First-principles data

compound & case & theory & remark & result \\
\hline
α-cristobalite SiO2(101) surface with 4.9 single silanol groups per nm² & band of the C-C stretch of CH3 bonded to C (mixed with the antisymmetric N-C stretch of CH2 bonded to C and N; rock of CH3 bonded to C; one mode per cell) at the reacting site after the step O-SiMe3* + SiH2(NEt2)2 → O-SiH2(NEt2)* + SiMe3(NEt2) (earlier: SiMe3(NMe2) binds at O-H and loses NMe2 as HNMe2), 1.6 nm² cell & PBEsol & the product may have lower forms & mean internuclear distance r of the bonds taking part in the stretch 1.519 Å \\
atomic H adsorbed on Al/Sc-terminated Al3Sc(111) precovered with 2.5 acac per nm² & 2.03 nm² cell, acac: acetylacetonate & optB88-vdW//rev-vdW-DF2 & the same calculation in rev-vdW-DF2 missed its lab check on clean surfaces; the clean surface's cell may differ in width & change in adsorption energy relative to the clean surface (positive = weaker binding) 0.12 eV \\
monoclinic hafnium oxide & (Al_Hf–Nb_Hf) defect complex, in its lowest form at each charge & DD-r2SCAN & the supercell may bias an open shell's anisotropy; not checked against measurements & strain derivative of the defect formation energy, dE_f/dε, for biaxial tension in the (001) plane, q = -1, EF at the VBM 211 meV/%; strain sensitivity of the charged-state formation energy at the VBM, q = -1, uniaxial tensile stress along [100], signed per unit tensile strain -10 meV/% \\
the reaction N2O* → N2* + O* on Mo(110) precovered with 2.3 acac per nm² & 1.75 nm² cell, acac: acetylacetonate & harmonic transition-state theory on rev-vdW-DF2 & this method missed its lab check on clean surfaces' barriers; the layer rearranges into a higher form than its reference, and a lower one may exist; an adsorbed state may be short-lived; it may split as it lands; the layer has a lower arrangement that the search missed & log10(kf/s⁻¹) at 200 °C 12.9; log10(kf/s⁻¹) at 300 °C 12.9; log10(kf/s⁻¹) at 400 °C 13.0 \\